1. (2×1) Ge(100) with one hydrogen atom chemisorbed on each atom of the surface dimers, etch step (*Ge)2(*GeH)GeF + F2(g) → (*Ge)2GeF2 + *GeHF (F2 breaking the Ge-Ge dimer bond), computational cell spanning 1.28 nm² in the surface plane: r2SCAN+rVV10 Δμ⊥ per cell (outward positive, post-step minus pre-step surface, any gas product gone) -0.09 e Å
2. gaseous PtOCl2(CO)2: ωB97M-V//ωB97X-D3(BJ) (remark: the singlet is spin-contaminated, so the true gap may be twice this; a species has a lower, rearranged form; strong spin-orbit coupling is left out) singlet energy relative to the triplet 7.7 kJ mol⁻¹
3. NH2/NH-terminated a-Si3N4 (4.3 NH2 nm⁻², 4.3 NH nm⁻²), etch step (*N)2(*NH)Si(OH) + H2O(g) + H2O(g) → (*N)2Si(OH)2···*NH2 + H2O(g) (H2O adding across the Si-N back bond (to *NH), with a second H2O as the proton's relay), at the reacting Si, whose initial neighbours O, N, N and N sit at 1.64, 1.71, 1.79 and 1.86 Å, lateral cell area 1.16 nm²: r2SCAN+rVV10 (remark: one patch of a glass that a learned potential made; one site of one small amorphous model; the surface is metastable, as it has a lower form) vacuum-aligned HOMO level of the starting slab -4.70 eV, position of the slab's lowest empty level prior to reaction, with the vacuum level set to zero -0.88 eV
4. the reaction HCHO* → HCO* + H* on Ru(0001) precovered with 1.9 (MeCp) per nm², 1.59 nm² cell: optB88-vdW//rev-vdW-DF2 (remark: the same calculation in rev-vdW-DF2 missed its lab check on clean surfaces' barriers; an adsorbed state may be short-lived) Ea,rev (from separately adsorbed products) 0.65 eV